DFT results

Within DFT (PBE), HT-clinoenstatite MgSiO₃ is found to have a ΔE (vs. Pbcn phase) of 0.710 meV per atom.